Relaxed structures from a DFT study of a neutral Sb atom on N's site in H-covered AlN(000-1); H on three top atoms in four

They can include metastable forms, forms that only their symmetry keeps from distorting, and reference structures, such as a clean host or a free molecule. Many lattices were held, and may come from another functional. Learned potentials proposed many of the starting structures, and made any amorphous part.

A slab (60 Al, 27 H, 62 N and 1 Sb atoms), relaxed in r2SCAN+rVV10 with the first 45 atoms held:
150
Lattice="10.7519 0 0 -5.3759 9.3114 0 0 0 27.5" pbc="T T F"
H 3.158 0.852 6
H 8.435 2.309 6
H -0.841 3.047 6
H -2.218 3.955 6
H 3.059 5.413 6
H 4.535 6.151 6
H 3.158 7.059 6
H -2.317 8.517 6
H -0.841 9.255 6
N 3.584 0 6.337
N -1.792 3.104 6.337
N 3.584 6.208 6.337
H 8.96 0 6.707
H 0.896 1.552 6.707
H 6.272 1.552 6.707
H 3.584 3.104 6.707
H 0.896 4.656 6.707
H 6.272 4.656 6.707
H -1.792 6.208 6.707
H -4.48 7.76 6.707
H 0.896 7.76 6.707
Al 3.584 0 8.287
Al 8.96 0 8.287
Al 0.896 1.552 8.287
Al 6.272 1.552 8.287
Al -1.792 3.104 8.287
Al 3.584 3.104 8.287
Al 0.896 4.656 8.287
Al 6.272 4.656 8.287
Al -1.792 6.208 8.287
Al 3.584 6.208 8.287
Al -4.48 7.76 8.287
Al 0.896 7.76 8.287
N 1.792 0 8.875
N 7.168 0 8.875
N -0.896 1.552 8.875
N 4.48 1.552 8.875
N 1.792 3.104 8.875
N 7.168 3.104 8.875
N -0.896 4.656 8.875
N 4.48 4.656 8.875
N -3.584 6.208 8.875
N 1.792 6.208 8.875
N -0.896 7.76 8.875
N 4.48 7.76 8.875
Al 1.794 0.002 10.76
Al 7.167 0 10.752
Al -0.894 1.555 10.761
Al 4.477 1.551 10.761
Al 1.791 3.104 10.752
Al 7.171 3.104 10.76
Al -0.895 4.652 10.761
Al 4.477 4.657 10.761
Al -3.584 6.207 10.752
Al 1.794 6.205 10.76
Al -0.897 7.762 10.762
Al 4.48 7.757 10.762
N 3.582 0.002 11.378
N 8.963 0.003 11.365
N 0.898 1.553 11.38
N 6.269 1.555 11.37
N -1.791 3.104 11.38
N 3.581 3.104 11.375
N 0.898 4.655 11.38
N 6.269 4.653 11.37
N -1.789 6.204 11.365
N 3.582 6.206 11.378
N -4.478 7.763 11.37
N 0.898 7.755 11.37
Al 8.963 0.003 13.24
Al 6.271 1.559 13.249
Al 6.271 4.649 13.249
Al -1.789 6.204 13.24
Al 3.576 0.004 13.259
Al 0.901 1.552 13.263
Al -1.79 3.103 13.263
Al 3.576 3.103 13.254
Al 0.901 4.655 13.264
Al 3.577 6.203 13.259
Al -4.477 7.765 13.25
Al 0.899 7.753 13.251
N 7.17 0.003 13.844
N -3.582 6.204 13.844
N -0.899 7.758 13.846
N 4.477 7.76 13.846
N 1.788 0.004 13.891
N -0.89 1.549 13.873
N 4.476 1.56 13.869
N 1.792 3.104 13.902
N 7.171 3.104 13.874
N 4.476 4.647 13.869
N -0.89 4.658 13.873
N 1.789 6.203 13.892
Al 7.158 0.008 15.713
Al 4.483 1.545 15.745
Al 4.483 4.662 15.746
Al 7.158 6.199 15.713
Al 4.482 7.749 15.715
Al -0.894 7.769 15.714
Al -0.885 1.56 15.752
Al 1.776 3.103 15.793
Al 7.172 3.104 15.766
Al -0.885 4.647 15.752
Al 1.793 6.212 15.793
Al -3.583 9.307 15.792
N 6.267 1.542 16.348
N 6.267 4.665 16.349
N -1.795 6.213 16.346
N 3.605 6.21 16.345
N 6.257 7.729 16.33
N 0.881 7.789 16.33
N -1.771 9.309 16.344
N 3.581 9.306 16.346
N 0.891 1.561 16.429
N -1.775 3.104 16.356
N 3.575 3.104 16.423
N 0.891 4.646 16.43
Al 6.318 1.614 18.237
Al 8.891 3.104 18.242
Al 6.318 4.593 18.237
Al -1.807 6.223 18.2
Al 3.533 6.232 18.229
Al -4.451 7.758 18.213
Al 0.925 7.761 18.213
Al -1.842 9.288 18.227
Al 3.568 9.296 18.2
Al 0.907 1.357 18.332
Al 3.636 3.104 18.29
Al 0.907 4.85 18.333
N 7.166 0.024 18.806
N 4.502 1.516 18.8
N 9.823 1.533 18.807
N 7.168 3.103 18.787
N -0.929 4.675 18.807
N 4.502 4.692 18.8
N 7.167 6.184 18.805
N 1.825 6.32 18.759
N -0.882 7.753 18.797
N 4.494 7.767 18.798
N -3.55 9.198 18.758
H 7.177 0.006 19.828
H 4.487 1.5 19.822
H 9.794 1.525 19.83
H -0.958 4.684 19.83
H 4.487 4.708 19.823
H -3.574 6.202 19.828
H -0.88 7.741 19.821
H 4.496 7.779 19.821
Sb 1.56 3.103 20.285
H 3.262 3.105 20.535

A slab (60 Al, 27 H, 62 N and 1 Sb atoms), relaxed in r2SCAN+rVV10 with the first 45 atoms held:
150
Lattice="10.7519 0 0 -5.3759 9.3114 0 0 0 27.5" pbc="T T F"
H 3.158 0.852 6
H 8.435 2.309 6
H -0.841 3.047 6
H -2.218 3.955 6
H 3.059 5.413 6
H 4.535 6.151 6
H 3.158 7.059 6
H -2.317 8.517 6
H -0.841 9.255 6
N 3.584 0 6.337
N -1.792 3.104 6.337
N 3.584 6.208 6.337
H 8.96 0 6.707
H 0.896 1.552 6.707
H 6.272 1.552 6.707
H 3.584 3.104 6.707
H 0.896 4.656 6.707
H 6.272 4.656 6.707
H -1.792 6.208 6.707
H -4.48 7.76 6.707
H 0.896 7.76 6.707
Al 3.584 0 8.287
Al 8.96 0 8.287
Al 0.896 1.552 8.287
Al 6.272 1.552 8.287
Al -1.792 3.104 8.287
Al 3.584 3.104 8.287
Al 0.896 4.656 8.287
Al 6.272 4.656 8.287
Al -1.792 6.208 8.287
Al 3.584 6.208 8.287
Al -4.48 7.76 8.287
Al 0.896 7.76 8.287
N 1.792 0 8.875
N 7.168 0 8.875
N -0.896 1.552 8.875
N 4.48 1.552 8.875
N 1.792 3.104 8.875
N 7.168 3.104 8.875
N -0.896 4.656 8.875
N 4.48 4.656 8.875
N -3.584 6.208 8.875
N 1.792 6.208 8.875
N -0.896 7.76 8.875
N 4.48 7.76 8.875
Al 1.794 0 10.758
Al 7.168 0 10.754
Al 4.479 1.55 10.76
Al -0.895 1.553 10.76
Al 1.792 3.103 10.752
Al 7.17 3.104 10.76
Al -0.897 4.654 10.763
Al 4.479 4.658 10.763
Al -3.584 6.208 10.751
Al 1.794 6.207 10.76
Al -0.898 7.762 10.761
Al 4.481 7.758 10.76
N 3.581 0 11.379
N 8.964 0 11.371
N 0.898 1.548 11.376
N 6.269 1.554 11.372
N -1.791 3.101 11.376
N 3.585 3.102 11.371
N 0.898 4.655 11.372
N 6.274 4.656 11.372
N -1.792 6.21 11.372
N 3.585 6.21 11.376
N -4.478 7.763 11.376
N 0.893 7.757 11.372
Al 3.578 0 13.259
Al 8.967 0 13.25
Al 0.9 1.546 13.255
Al 6.272 1.555 13.253
Al 3.582 3.098 13.25
Al 8.959 3.101 13.256
Al 0.899 4.656 13.253
Al 6.275 4.655 13.253
Al -1.794 6.213 13.251
Al 3.584 6.21 13.256
Al -4.476 7.764 13.255
Al 0.896 7.757 13.253
N 7.174 0 13.849
N 1.792 0 13.904
N -0.887 1.55 13.873
N 4.476 1.545 13.873
N 1.79 3.096 13.872
N 7.169 3.104 13.871
N -0.898 4.66 13.851
N 4.478 4.651 13.85
N -3.586 6.215 13.873
N 1.793 6.207 13.871
N -0.9 7.766 13.874
N 4.489 7.761 13.874
Al 7.161 0 15.721
Al -0.89 4.649 15.722
Al 4.485 4.662 15.722
Al 1.793 0 15.799
Al 4.482 1.542 15.752
Al -0.887 1.557 15.752
Al 1.784 3.099 15.751
Al 7.169 3.104 15.763
Al 1.793 6.207 15.763
Al 7.16 6.211 15.752
Al -0.893 7.769 15.752
Al 4.489 7.753 15.752
N 8.957 0 16.349
N 6.27 1.535 16.345
N -1.775 3.109 16.345
N 3.587 3.107 16.349
N 0.884 4.644 16.345
N 6.26 4.667 16.345
N -1.789 6.204 16.349
N 3.601 6.202 16.344
N 0.894 7.776 16.345
N 3.58 0 16.432
N 0.9 1.547 16.432
N -4.476 7.764 16.432
Al 8.945 0 18.204
Al 6.337 1.615 18.235
Al 3.593 3.117 18.204
Al 8.874 3.127 18.235
Al 6.295 4.569 18.235
Al 0.92 4.742 18.235
Al -1.783 6.193 18.204
Al 3.499 6.183 18.235
Al 0.961 7.696 18.235
Al 3.645 0 18.335
Al 0.868 1.603 18.335
Al 6.244 7.708 18.335
N 7.162 0 18.805
N 4.539 1.601 18.79
N 9.786 1.577 18.79
N 7.169 3.104 18.786
N 1.807 3.179 18.79
N -0.892 4.649 18.805
N 4.484 4.661 18.805
N 7.182 6.132 18.791
N 1.793 6.207 18.786
N -0.837 7.71 18.79
N 4.41 7.733 18.79
H 7.174 0 19.829
H 9.792 1.539 19.813
H 4.503 1.614 19.813
H 1.836 3.153 19.813
H -0.898 4.659 19.829
H 4.478 4.651 19.829
H -3.54 6.157 19.813
H -0.873 7.697 19.813
H 4.416 7.772 19.813
Sb 1.793 0 20.201

A slab (60 Al, 27 H, 62 N and 1 Sb atoms), relaxed in r2SCAN+rVV10 with the first 45 atoms held:
150
Lattice="10.7519 0 0 -5.3759 9.3114 0 0 0 27.5" pbc="T T F"
H 3.158 0.852 6
H 8.435 2.309 6
H -0.841 3.047 6
H -2.218 3.955 6
H 3.059 5.413 6
H 4.535 6.151 6
H 3.158 7.059 6
H -2.317 8.517 6
H -0.841 9.255 6
N 3.584 0 6.337
N -1.792 3.104 6.337
N 3.584 6.208 6.337
H 8.96 0 6.707
H 0.896 1.552 6.707
H 6.272 1.552 6.707
H 3.584 3.104 6.707
H 0.896 4.656 6.707
H 6.272 4.656 6.707
H -1.792 6.208 6.707
H -4.48 7.76 6.707
H 0.896 7.76 6.707
Al 3.584 0 8.287
Al 8.96 0 8.287
Al 0.896 1.552 8.287
Al 6.272 1.552 8.287
Al -1.792 3.104 8.287
Al 3.584 3.104 8.287
Al 0.896 4.656 8.287
Al 6.272 4.656 8.287
Al -1.792 6.208 8.287
Al 3.584 6.208 8.287
Al -4.48 7.76 8.287
Al 0.896 7.76 8.287
N 1.792 0 8.875
N 7.168 0 8.875
N -0.896 1.552 8.875
N 4.48 1.552 8.875
N 1.792 3.104 8.875
N 7.168 3.104 8.875
N -0.896 4.656 8.875
N 4.48 4.656 8.875
N -3.584 6.208 8.875
N 1.792 6.208 8.875
N -0.896 7.76 8.875
N 4.48 7.76 8.875
Al -3.581 6.205 10.75
Al 1.792 0.004 10.769
Al 7.163 0 10.751
Al 4.485 1.55 10.755
Al -0.894 1.553 10.77
Al 1.791 3.101 10.761
Al 7.165 3.103 10.758
Al -0.899 4.658 10.755
Al 4.481 4.662 10.759
Al 1.797 6.211 10.758
Al -0.895 7.758 10.758
Al 4.478 7.753 10.755
N 3.592 -0.001 11.366
N 0.896 1.551 11.405
N 6.271 1.553 11.383
N 3.596 3.104 11.358
N 8.954 3.112 11.364
N 0.892 4.666 11.36
N 6.273 4.655 11.375
N -1.791 6.209 11.378
N 3.584 6.208 11.387
N 0.895 7.757 11.376
N 6.269 7.754 11.363
N 3.58 9.302 11.359
Al 3.612 3.11 13.228
Al 8.936 3.121 13.235
Al 0.894 4.686 13.232
Al 6.271 7.738 13.235
Al -1.772 9.303 13.238
Al 3.566 9.291 13.228
Al 0.896 1.552 13.313
Al 6.265 1.554 13.27
Al 6.275 4.653 13.256
Al -1.788 6.202 13.261
Al 3.587 6.216 13.273
Al 0.898 7.756 13.257
N 9.799 1.549 13.815
N 1.824 3.152 13.814
N -3.557 9.267 13.84
N 4.465 1.549 13.884
N 7.154 3.104 13.892
N -0.89 4.646 13.872
N 4.488 4.664 13.876
N -3.577 6.198 13.879
N 1.8 6.22 13.893
N -0.89 7.749 13.881
N 4.491 7.773 13.884
N 1.782 9.309 13.875
Al 9.51 1.558 15.648
Al 1.96 3.407 15.646
Al -3.419 9.026 15.688
Al 4.447 1.535 15.778
Al 7.093 3.116 15.802
Al -0.872 4.616 15.763
Al 4.537 4.716 15.764
Al 7.187 6.142 15.77
Al 1.82 6.279 15.803
Al -0.847 7.711 15.771
Al 4.512 7.78 15.779
Al 1.711 9.294 15.763
N 6.232 1.535 16.378
N 8.863 3.139 16.392
N 3.67 3.181 16.402
N 6.269 4.668 16.404
N 0.915 4.758 16.393
N -1.772 6.174 16.38
N 3.621 6.234 16.378
N 6.305 7.648 16.43
N 0.889 7.769 16.404
N -1.711 9.229 16.43
N 3.475 9.276 16.402
Sb 0.88 1.582 16.76
Al -1.77 6.171 18.242
Al 8.983 0.03 18.286
Al 6.288 1.593 18.276
Al 3.548 3.099 18.286
Al 8.905 3.058 18.319
Al 6.313 4.577 18.296
Al 0.964 4.681 18.319
Al 3.543 6.215 18.276
Al 0.945 7.686 18.297
Al -4.402 7.815 18.361
Al -1.878 9.273 18.36
N 4.461 1.537 18.837
N 7.163 3.072 18.836
N -0.871 4.613 18.829
N 1.823 6.197 18.836
N 4.505 7.77 18.837
N 4.489 4.655 18.85
N -3.556 6.169 18.857
N -0.876 7.717 18.857
N 1.79 9.304 18.851
Al 0.951 1.459 19.195
N 9.754 1.531 19.248
N 1.863 3.182 19.248
N -3.507 9.181 19.233
H 7.158 0.009 19.875
H 4.451 1.568 19.861
H -0.871 4.613 19.854
H 4.479 4.669 19.874
H -3.51 6.175 19.881
H -0.904 7.68 19.88
H 4.483 7.794 19.861
H 9.264 1.548 20.152
H 2.093 3.615 20.152

A slab (60 Al, 27 H, 62 N and 1 Sb atoms), relaxed in r2SCAN+rVV10 with the first 45 atoms held:
150
Lattice="10.7519 0 0 -5.3759 9.3114 0 0 0 27.5" pbc="T T F"
H 3.158 0.852 6
H 8.435 2.309 6
H -0.841 3.047 6
H -2.218 3.955 6
H 3.059 5.413 6
H 4.535 6.151 6
H 3.158 7.059 6
H -2.317 8.517 6
H -0.841 9.255 6
N 3.584 0 6.337
N -1.792 3.104 6.337
N 3.584 6.208 6.337
H 8.96 0 6.707
H 0.896 1.552 6.707
H 6.272 1.552 6.707
H 3.584 3.104 6.707
H 0.896 4.656 6.707
H 6.272 4.656 6.707
H -1.792 6.208 6.707
H -4.48 7.76 6.707
H 0.896 7.76 6.707
Al 3.584 0 8.287
Al 8.96 0 8.287
Al 0.896 1.552 8.287
Al 6.272 1.552 8.287
Al -1.792 3.104 8.287
Al 3.584 3.104 8.287
Al 0.896 4.656 8.287
Al 6.272 4.656 8.287
Al -1.792 6.208 8.287
Al 3.584 6.208 8.287
Al -4.48 7.76 8.287
Al 0.896 7.76 8.287
N 1.792 0 8.875
N 7.168 0 8.875
N -0.896 1.552 8.875
N 4.48 1.552 8.875
N 1.792 3.104 8.875
N 7.168 3.104 8.875
N -0.896 4.656 8.875
N 4.48 4.656 8.875
N -3.584 6.208 8.875
N 1.792 6.208 8.875
N -0.896 7.76 8.875
N 4.48 7.76 8.875
Al 4.504 1.53 10.744
Al 9.826 1.543 10.745
Al -0.926 4.665 10.745
Al 4.504 4.678 10.745
Al 1.799 6.238 10.744
Al -3.577 9.281 10.744
Al 7.167 0 10.759
Al 1.792 3.103 10.802
Al 7.179 3.104 10.775
Al -3.584 6.207 10.76
Al 4.474 7.749 10.776
Al -0.902 7.77 10.775
N 0.857 1.484 11.306
N 3.663 3.104 11.302
N 0.857 4.724 11.306
N 3.577 0.011 11.403
N 6.29 1.553 11.403
N -1.781 3.104 11.403
N 6.291 4.655 11.403
N -1.801 6.224 11.398
N 3.577 6.197 11.404
N 6.263 7.745 11.401
N 0.887 7.774 11.401
N 3.575 9.295 11.398
Al 0.698 1.202 13.144
Al 3.991 3.104 13.138
Al 0.698 5.006 13.144
Al 3.56 0.036 13.305
Al 6.36 1.539 13.303
Al -1.757 3.104 13.303
Al 6.36 4.668 13.303
Al 3.561 6.172 13.305
Al -1.848 6.276 13.294
Al 6.244 7.68 13.3
Al 0.867 7.839 13.299
Al 3.528 9.244 13.294
N 4.602 1.515 13.923
N 9.762 1.464 13.917
N 7.205 3.104 13.933
N -0.99 4.744 13.916
N 4.602 4.693 13.923
N -3.582 6.209 13.934
N 1.762 6.332 13.936
N 4.461 7.727 13.915
N -0.915 7.793 13.915
N -3.614 9.188 13.936
N 1.793 9.31 13.934
Sb 1.798 3.104 14.009
Al -0.876 1.545 15.815
Al 4.487 1.567 15.826
Al 7.184 3.104 15.846
Al 4.487 4.641 15.826
Al -0.875 4.663 15.815
Al 7.157 6.21 15.815
Al 4.476 7.733 15.807
Al -0.9 7.786 15.807
Al 1.78 9.309 15.815
Al 1.768 0.007 15.856
Al 1.768 6.201 15.856
N 3.581 0.022 16.44
N 6.276 1.541 16.441
N -1.754 3.104 16.427
Al 1.776 3.104 16.375
N 6.276 4.668 16.44
N -1.796 6.222 16.436
N 3.581 6.186 16.44
N 6.256 7.742 16.448
N 0.88 7.778 16.448
N 3.58 9.298 16.436
N 0.837 1.492 16.629
N 3.667 3.104 16.641
N 0.838 4.716 16.629
Al 6.318 1.608 18.333
Al 8.906 3.104 18.331
Al 6.318 4.601 18.333
Al -1.787 6.21 18.293
Al 0.94 7.71 18.344
Al -4.436 7.81 18.343
Al 3.589 9.309 18.293
Al 3.522 6.21 18.35
Al -1.854 9.31 18.351
Al 0.904 1.427 18.496
Al 3.664 3.104 18.48
Al 0.904 4.781 18.496
N 7.178 0.005 18.896
N 7.178 3.104 18.868
N -3.574 6.203 18.895
N -0.884 7.755 18.892
N 4.492 7.764 18.891
N 4.515 1.513 18.987
N 9.825 1.547 18.976
N 1.8 3.104 18.963
N -0.926 4.661 18.976
N 4.515 4.695 18.987
N 1.822 6.254 18.978
N -3.555 9.266 18.979
H -3.555 6.21 19.918
H -0.905 7.74 19.915
H 4.472 7.779 19.915
H 1.821 9.309 19.919
H 4.566 1.422 20.005
H 9.685 1.545 19.989
H 1.795 3.103 19.989
H -1.067 4.663 19.99
H 4.565 4.786 20.004

A slab (60 Al, 27 H, 62 N and 1 Sb atoms), relaxed in r2SCAN+rVV10 with the first 45 atoms held:
150
Lattice="10.7519 0 0 -5.3759 9.3114 0 0 0 27.5" pbc="T T F"
H 3.158 0.852 6
H 8.435 2.309 6
H -0.841 3.047 6
H -2.218 3.955 6
H 3.059 5.413 6
H 4.535 6.151 6
H 3.158 7.059 6
H -2.317 8.517 6
H -0.841 9.255 6
N 3.584 0 6.337
N -1.792 3.104 6.337
N 3.584 6.208 6.337
H 8.96 0 6.707
H 0.896 1.552 6.707
H 6.272 1.552 6.707
H 3.584 3.104 6.707
H 0.896 4.656 6.707
H 6.272 4.656 6.707
H -1.792 6.208 6.707
H -4.48 7.76 6.707
H 0.896 7.76 6.707
Al 3.584 0 8.287
Al 8.96 0 8.287
Al 0.896 1.552 8.287
Al 6.272 1.552 8.287
Al -1.792 3.104 8.287
Al 3.584 3.104 8.287
Al 0.896 4.656 8.287
Al 6.272 4.656 8.287
Al -1.792 6.208 8.287
Al 3.584 6.208 8.287
Al -4.48 7.76 8.287
Al 0.896 7.76 8.287
N 1.792 0 8.875
N 7.168 0 8.875
N -0.896 1.552 8.875
N 4.48 1.552 8.875
N 1.792 3.104 8.875
N 7.168 3.104 8.875
N -0.896 4.656 8.875
N 4.48 4.656 8.875
N -3.584 6.208 8.875
N 1.792 6.208 8.875
N -0.896 7.76 8.875
N 4.48 7.76 8.875
Al 4.501 1.567 10.747
Al 9.829 1.563 10.747
Al 1.796 3.13 10.738
Al 7.172 6.181 10.738
Al -0.875 7.744 10.747
Al 4.453 7.748 10.747
Al 1.794 0 10.809
Al 7.177 0 10.763
Al 7.17 3.104 10.764
Al 4.474 4.649 10.772
Al -0.902 4.662 10.772
Al 1.794 6.207 10.764
N 3.646 0 11.322
N 0.864 1.604 11.318
N 6.24 7.707 11.318
N 8.973 0 11.392
N 6.289 1.554 11.395
N -1.801 3.119 11.399
N 3.579 3.093 11.391
N 6.263 4.639 11.395
N 0.887 4.672 11.395
N -1.797 6.218 11.392
N 3.575 6.192 11.398
N 0.913 7.757 11.395
Al 3.94 0 13.158
Al 0.718 1.86 13.154
Al 6.094 7.451 13.154
Al 8.997 0 13.288
Al 6.354 1.569 13.291
Al 3.566 3.071 13.287
Al 8.904 3.167 13.294
Al 6.245 4.576 13.291
Al 0.869 4.735 13.291
Al 3.528 6.144 13.294
Al -1.81 6.24 13.287
Al 0.978 7.742 13.291
N 7.206 0 13.904
N 4.597 1.59 13.91
N 9.764 1.634 13.91
N 7.168 3.104 13.939
N 1.767 3.224 13.908
N 4.461 4.622 13.905
N -0.915 4.689 13.905
N 7.143 6.087 13.908
N 1.792 6.207 13.939
N -0.779 7.721 13.91
N 4.388 7.677 13.91
Sb 1.791 0 14.18
Al 7.179 0 15.791
Al 4.491 1.515 15.808
Al -0.87 1.58 15.809
Al 1.754 3.095 15.808
Al 7.168 3.104 15.835
Al 4.474 4.645 15.792
Al -0.902 4.666 15.791
Al 1.792 6.207 15.834
Al 7.13 6.216 15.808
Al 4.506 7.73 15.809
Al -0.885 7.796 15.808
N 8.989 0 16.428
N 6.284 1.537 16.427
N -1.786 3.122 16.428
N 3.569 3.078 16.428
N 0.877 4.659 16.428
N 6.253 4.652 16.428
N -1.807 6.232 16.428
N 3.59 6.189 16.428
N 0.908 7.773 16.428
Al 1.791 0 16.613
N 3.732 0 16.643
N 0.822 1.68 16.643
N 6.198 7.631 16.643
Al 8.961 -0.001 18.292
Al 6.314 1.613 18.313
Al 3.582 3.102 18.292
Al 8.885 3.109 18.314
Al 6.303 4.588 18.314
Al 0.927 4.723 18.314
Al -1.794 6.208 18.292
Al 3.509 6.201 18.314
Al 0.938 7.697 18.313
Al 3.637 -0.001 18.492
Al 0.869 1.598 18.493
Al 6.245 7.713 18.492
N 1.792 -0.001 18.695
N 7.162 -0.001 18.879
N 7.167 3.103 18.878
N -0.894 4.651 18.88
N 4.482 4.66 18.88
N 1.791 6.207 18.879
N 4.508 1.594 18.993
N 9.805 1.555 18.993
N 1.814 3.149 18.994
N 7.19 6.161 18.994
N -0.868 7.717 18.993
N 4.429 7.755 18.994
H 7.174 -0.001 19.903
H 4.476 4.649 19.904
H -0.9 4.662 19.903
H 9.635 1.557 20.002
H 4.596 1.739 20.002
H 1.896 3.297 20.003
H 7.272 6.014 20.002
H -0.781 7.571 20.002
H 4.26 7.753 20.002
